We ran r2SCAN on a cubic HfPtNiIn(110) slab [F-43m] (11.3 Å film) and found that its average nearest-neighbor distance ⟨dNN⟩ is 2.681 Å, its slab thickness between the outermost nuclei is 9.468 Å and its minimum atomic pair distance r_min is 2.590 Å.
When a hexagonal V2CrB6(10-10) slab [P6/mmm] (13.3 Å film) is calculated with PBEsol, the average nearest-neighbor distance ⟨dNN⟩ is 1.883 Å, the slab thickness between the outermost nuclei is 11.94 Å and the minimum atomic pair distance r_min is 1.659 Å.
We ran PBEsol on a slab cut parallel to the (110) plane of Ta3Nb4Rh (about 9 Å thick, with V for the outermost Nb) and found that its average nearest-neighbor distance ⟨dNN⟩ is 2.615 Å, its vertical height h between the lowest and highest atoms is 6.640 Å and its nearest-neighbor distance between a substituted site and the rest of the film is 2.578 Å.
We ran r2SCAN on a hexagonal Sc3RuGa2Al3(10-10) slab [P-62m] (11.4 Å film) and found that its average nearest-neighbor distance ⟨dNN⟩ is 2.628 Å, its slab thickness between the outermost nuclei is 10.24 Å and its minimum atomic pair distance r_min is 2.519 Å.
When the (001) surface of EuIrSn2 [Cmcm] (7.5 Å film) is calculated with PBEsol, the average nearest-neighbor distance ⟨dNN⟩ is 2.753 Å, the slab thickness between the outermost nuclei is 6.585 Å and the minimum atomic pair distance r_min is 2.662 Å.
When a monoclinic Fe5Pt4Pd(110) slab [P2/m] (4.6 Å film) is calculated with PBEsol, the average nearest-neighbor distance ⟨dNN⟩ is 2.493 Å, the slab thickness between the outermost nuclei is 3.171 Å and the minimum atomic pair distance r_min is 2.446 Å.
We ran r2SCAN on an α-NbPt3(100) slab (9.1 Å film) and found that its average nearest-neighbor distance ⟨dNN⟩ is 2.690 Å, its slab thickness between the outermost nuclei is 6.951 Å and its minimum atomic pair distance r_min is 2.631 Å.
We ran r2SCAN on the (100) surface of Pd5Se [C2/m] (15.4 Å film) and found that its average nearest-neighbor distance ⟨dNN⟩ is 2.546 Å, its slab thickness between the outermost nuclei is 14.16 Å and its minimum atomic pair distance r_min is 2.410 Å.